Calculated properties

Er-doped, O-deficient tetragonal ZrO₂ (P42/nmc) with Er on 6.25% of cation sites and compensating vacancies on 1.56% of O sites, in-plane lattice fixed to the polar phase's (111) plane at 0% biaxial strain, most stable orientation of this phase, one Zr₃₀Er₂O₆₃ special quasirandom structure by r2SCAN meta-GGA (remark: not checked against measurements) => mean optical permittivity 5.00
the gas-phase dissociative electron attachment e⁻ + ReO2F2 → ReO2F + F⁻ by CCSD(T)//ωB97X-D3(BJ) (remark: not checked against measurements; some of this molecule's thresholds have a large triples correction) => thermochemical threshold energy at 0 K 0.75 eV
Ir substituting for one Al atom at a depth of 4.9 Å in Al/Sc-terminated Al₃Sc(111) by RPBE on rescaled rev-vdW-DF2 geometries (remark: the same calculation in rev-vdW-DF2 missed its lab check on pure metals) => substitution energy (Ir taken from solid Ir, Al returned to solid Al) -0.97 eV
amorphous In-Ga-Zn-O (In:Ga:Zn = 1:2:1), O atom (neighbours Ga at 1.85 Å (which has 4 O), Zn at 1.94 Å (4 O), In at 2.21 Å (6 O); H at 2.11 Å; 2.11 Å from the defect) at interstitial H (charge 0; as H on metal; nearest metals Zn at 1.8 Å, Ga at 2.2 Å, In at 3.2 Å, In at 3.3 Å and Ga at 3.3 Å) by HSE06 on r2SCAN geometries (remark: a learned potential made the glass; the structure isn't a minimum in HSE06; this form is never the stable one in HSE06) => net s spin on the atom (in its PAW sphere) 0.010 electrons, net p spin on the atom (in its PAW sphere) 0.176 electrons
bare monoclinic HfO2(001), ordered monolayer of the phosphonic acid C4H11O3P (R-PO(OH)2 → RPO3H* + H*, R = butyl, H* on a surface anion), 3.79 molecules per nm², 1 per cell by r2SCAN+rVV10 on rev-vdW-DF2 geometries (remark: not checked against measurements; includes a rearrangement of the surface) => reaction energy per molecule (from the uncoated surface and the gas, negative if favourable) -4.04 eV
Al(CH₃)Br₂* → AlBr₂* + CH₃* on Al-terminated γ-TiAl(110) by optB88-vdW//rev-vdW-DF2 (remark: this method puts whole depositions too far uphill) => reaction energy (each species adsorbed separately) 0.26 eV
amorphous Al2O3 with 7.2 OH per nm², butyltrihydroxysilane adsorbed, 1.11 nm² cell by r2SCAN+rVV10 (remark: one patch of a glass that a learned potential made; the slab has a lower form) => change in the cell's dipole moment on adsorption (positive if its positive end points outward) 0.10 e Å, zero-point correction to the adsorption energy 0.12 eV, harmonic entropy of adsorption (250 °C, 1 bar) -250 J/(mol K)
originally adsorbate-free Si(100) with buckled dimer rows in p(2×2) order, with 3.4 HF nm⁻² added by adsorption, reaction HF(g) → HF(surface, split or whole), surface unit cell of 1.18 nm² by RPA@PBEsol//r2SCAN+rVV10 (remark: r2SCAN+rVV10 missed its lab check on metals) => mean reaction energy (from zero up to this coverage) -2.95 eV
Cu(111) (clean surface), reaction [C4H9S]* + Hf(NEtMe)4 → NEtMe* + [C4H9S]Hf(NEtMe)3* (Hf(NEtMe)4 = tetrakis(ethylmethylamido)hafnium) at a full inhibitor layer of butanethiol (bound by BuSH → C4H9S* + ½ H2; 6.1 per nm²), less one molecule per cell,, 1.48 nm² surface unit cell by r2SCAN+rVV10 (remark: not checked against measurements; a higher saddle may lie on the way; a surface atom is drawn up, over an unknown barrier; an inhibitor lifts off the surface, over an unknown barrier; an unconfirmed saddle) => transition-state energy (relative to the separated reactants) 2.17 eV, activation barrier (from the adsorbed state) 2.85 eV
β-ZrF4(100), reaction ZrH* + 3 F* → Zr vacancy + ZrHF3(g) at a top Zr atom (originally bonded to 6 F), 1.54 nm² cell by r2SCAN+rVV10 (remark: not checked against measurements) => desorption energy of the etch product 3.33 eV
a free-standing (110) film of 8 cation layers cut from polar orthorhombic (Pca21) ZrO2, polar axis c, 2×1 cell, bare by r2SCAN+rVV10 (remark: not checked against measurements) => effective coordination number in cation layer 1 (counted from the surface, mean of both faces) 5.2, effective coordination number in cation layer 2 (counted from the surface, mean of both faces) 6.6, effective coordination number in cation layer 3 (counted from the surface, mean of both faces) 6.8, effective coordination number in cation layer 4 (counted from the surface, mean of both faces) 6.8
CH₃C(C)(CH₃)NH₂ adsorbed on the Ru(0001) surface by rev-vdW-DF2 => net Bader charge on the adsorbate -0.34 e, work function change on adsorption (one adsorbate per 1.02 nm²) -1.14 eV, highest harmonic wavenumber of the adsorbate 3422 cm-1
amorphous In-Ga-Zn-O (In:Ga:Zn = 1:1:4), Zn atom (bonded to 4 O; 3.50 Å from the defect) at an O vacancy (charge 0; the missing O was bonded to 1 In, 1 Ga and 1 Zn; nearest metals Ga at 1.4 Å, Zn at 1.5 Å, In at 2.8 Å, Ga at 3.3 Å and Zn at 3.5 Å) by LAK on r2SCAN geometries (remark: such values missed their lab check; a learned potential made the glass; the sign means little, as η is near 1) => quadrupole coupling C_Q of ⁶⁷Zn 17.4 MHz
amorphous SiO₂ film on amorphous InGaZnO₄, In atom (bonded to 5 O at 1.99 to 2.34 Å; 2.9 Å from the defect's centre; 0.5 Å into the amorphous SiO2 from the interface) at an O vacancy with added Cl (charge +1; 0.6 Å into the amorphous InGaZnO4 from the interface) in a stack by HSE06 hybrid DFT (remark: one small model of the interface; includes a wider rearrangement of the stack) => intrinsic-atomic-orbital (IAO) charge of In (ground state) 1.28 e
bixbyite indium oxide, Oᵢ, N↑ − N↓ equivalent to 0 μB at q = +2 and 1 μB at q = +1, higher-lying local minimum at q = +2 by r2SCAN meta-GGA (remark: one vibration describes it poorly; one charge would lose its carrier to a band; from an extrapolated curve; such values missed their lab check) => Huang Rhys factor (charge +2, from the geometry of charge +1) 22, Huang Rhys factor (charge +1, from the geometry of charge +2) 110
anatase TiO₂:Al (2 Al replacing Ti, 1 O vacancy, 16-formula-unit cell), lowest-energy configuration in the search, zero-stress geometry, symmetry P2/m, a ≤ b along the parent anatase axes by PBEsol on r2SCAN+rVV10 geometries (remark: this method missed its lab check; its symmetry isn't settled) => optical permittivity along a 6.11, optical permittivity along b 5.94, optical permittivity along c 5.71
Ga-As hydrolysis step in acidic wet etching of GaAs (modeled by the Ga(OH)₂(H₂O)-AsH₂ cluster) with aqueous H₃O⁺, 1 further explicit water, etchant at 1 mol/L, hydrolysis by PBE0-D3(BJ)/SMD//B3LYP-D4 (remark: this method missed its lab check; the change with temperature is unreliable; the metal has fewer neighbors than in many solids, so may react far more easily than its film; the metal may hold too few waters; with so few waters the separated reactants lie too high, so the etchant seems too reactive; ωB97M-V's barriers on metals are below measured ones) => log10 of the Eyring rate per bond in s⁻¹ (80 °C, 1 mol/L of etchant) 3.8, log10 of the Eyring rate per bond in s⁻¹ (160 °C, 1 mol/L of etchant) 5.6
wurtzite Al0.67Sc0.33N with Gd on 4.17% of the cation sites, stress-free, one quasi-random Al30Sc16Gd2N48 cell, single domain by HSE06 hybrid DFT (remark: not checked against measurements) => elastic constant C11 298 GPa, elastic constant C12 148 GPa, elastic constant C13 132 GPa, elastic constant C33 197 GPa, elastic constant C44 101 GPa
dissociative electron attachment to gas-phase ScH₂(OH) producing ScH₂⁻ and OH by ωB97M-V//ωB97X-D3(BJ) (remark: not checked against measurements; spin-contaminated) => thermochemical threshold energy at 0 K 4.91 eV
reaction Ti(CH3CH(CH3)O)4(NH2)* + H* → Ti(CH3CH(CH3)O)3(NH2)* + CH3CH(CH3)OH* on N/Ti-terminated TiN(100) by harmonic transition-state theory on optB88-vdW//rev-vdW-DF2 (remark: the same calculation in rev-vdW-DF2 missed its lab check on barriers; the saddle is only one stage's, and another may be higher; the barrier may be too low, as DFT didn't follow the whole path; DFT didn't follow the whole path) => log10 of the forward rate constant in s⁻¹ (200 °C, per site at unit coverages) -4.0, log10 of the forward rate constant in s⁻¹ (300 °C, per site at unit coverages) -0.8, log10 of the forward rate constant in s⁻¹ (400 °C, per site at unit coverages) 1.4, log10 of the backward rate constant in s⁻¹ (300 °C, per site at unit coverages) 3.4
the gas-phase reaction Pt(MeCp)Me3 + H2O → PtMe3(OH) + MeCpH by transition-state theory on ωB97M-V//PBE0-D3(BJ) (remark: not checked against measurements; the saddle lies below the separated products; a structure keeps a stray imaginary mode; the barrier from the reactants' complex may be much higher) => log10 of the rate per molecule in s⁻¹ under 100 Pa of the co-reactant (200 °C) -9.5, log10 of the rate per molecule in s⁻¹ under 100 Pa of the co-reactant (300 °C) -7.4, log10 of the rate per molecule in s⁻¹ under 100 Pa of the co-reactant (400 °C) -6.1
wurtzite ZnO (P63mc), N on O's site, charge 0, spin 1/2, about Cs symmetry, nucleus: Zn with 3 O at 1.95 to 1.99 Å and 1 N at 1.98 Å, 1.98 Å from the atom with the most spin, mean of 2 alike by PBEsol on HSE06 geometries (remark: its structure isn't quite that of the measured centre; the isotropic part lacks core polarization) => isotropic ⁶⁷Zn hyperfine coupling a -3.62 MHz, axial ⁶⁷Zn hyperfine coupling b (A∥ = a + 2b) 5.48 MHz
Ni(CO)₄* → Ni(CO)₃* + CO* on the Al/Ni-terminated NiAl(110) surface with 12.8 preadsorbed Al atoms/nm², 0.94 nm² surface supercell by harmonic transition-state theory on RPBE//rev-vdW-DF2 (remark: the surface itself rearranges; an adsorbed state may be short-lived; the saddle has no imaginary mode on a rigid slab; may be too fast, as any rise to the separated fragments isn't counted; the reactant is unbound in this method, so this means little) => log10 of the forward rate constant in s⁻¹ (200 °C) 0.0, log10 of the forward rate constant in s⁻¹ (300 °C) 1.9, log10 of the forward rate constant in s⁻¹ (400 °C) 3.2
transition state for the gas-phase protolysis reaction SiCl(CH₃)₃ + CH₃OH → SiCl(CH₃)₂(OCH₃) + CH₄, via the spin-singlet route by ωB97X-D3(BJ) => magnitude of the imaginary frequency 1080 cm-1, total Hirshfeld charge on the first reactant's atoms -0.15 e